Computed values

1. Al₂GaAsSb₂ (space group P3m1), tin substituting for aluminum (SnAl) (site 1 of 4), 1/16 substitution: HSE06 (remark: doubtful) net spin moment of the cell 0.000 μB, largest spin moment on one atom 0.000 μB
2. MgSc5Ir4 (space group P4/mmm), (110) surface, 4.4 Å film: r2SCAN+D3(BJ) work function 3.62 eV
3. Pd₃Zr₂Te₁₀ (space group P1̄), neutral palladium on the tellurium site (PdTe) (site 1 of 5), cell size N_atoms = 30: HSE06 density of states within about 0.4 eV of the Fermi level 0.300 states/eV per atom
4. Al₂GaPt₄Y (space group R3̄m): PBEsol density of states within about 0.4 eV of the Fermi level 0.259 states/eV per atom
5. CrLiRb₂Br₆ (space group P3̄m1): MS1 net moment 0.30 μB per atom
6. Zr3N2 (space group R-3c), (0001) surface, 10.4 Å film: r²SCAN density of states within about 0.2 eV of the Fermi level 0.658 states/eV per atom
7. Cu₃La₂Ge (space group Fmmm): v2-sregTM density of states within about 0.4 eV of the Fermi level 0.682 states/eV per atom
8. ZrSc₂N₃(101̄0) (space group P3̄m1), 5.5-Å-thick slab: r²SCAN mean distance to the nearest neighbour 2.045 Å, distance between the film's outermost nuclei 4.157 Å, shortest distance between two atoms 2.009 Å
9. BiAgAuSe₃(010) (space group P2₁/m), 8.2-Å-thick slab: vdW-DF ionization potential 4.96 eV
10. Bi₈Zn₃La₄ (space group Fmm2), neutral zinc on the bismuth site (ZnBi) (site 2 of 3), 30-site supercell, all Δμ = 0 relative to the elemental phases: PBEsol (remark: doubtful) defect formation energy 1.37 eV
11. AlCuTi₆ (space group P6̄m2), neutral aluminum on the titanium site (AlTi) (site 1 of 2), 24-site supercell, all Δμ = 0 relative to the elemental phases: HSE06 (remark: doubtful: it includes the strain energy of another functional's geometry) defect formation energy -0.61 eV
12. Al3GaP2As2 (space group I4/mmm): GFN1-xTB (tight binding) shear modulus (Hill average) 38.53 GPa, Young's modulus (Hill average) 100.4 GPa, energy of mixing from Al2PAs and Ga2PAs in the P4/mmm structure -31.48 meV/atom, Poisson's ratio (Hill average) 0.303, longitudinal speed of sound in a polycrystal 5.580 km/s, transverse speed of sound in a polycrystal 2.968 km/s
13. Mn3Cu4Ge2, (10-10) film, about 12 Å thick (on the ordered crystal's own axes), with Au for the outermost Cu: PBEsol work function 4.65 eV
14. BiTe2 (space group C2/m), neutral Bi vacancy (site 1 of 2), 36-atom cell: r2SCAN+D3(BJ) mean outward shift of the defect site's first shell of neighbours 0.015 Å, largest shift of a host atom 0.546 Å
15. Al₂In₃Ti₃, (101̄0)-oriented slab, about 13 Å thick, orientation given in the ordered crystal's axes, with rhodium in place of the outermost aluminum: HSE06 calculated band gap 0.00 eV
16. Ga₂InBP₄ (space group Amm2): PBEsol elastic Debye temperature 426.2 K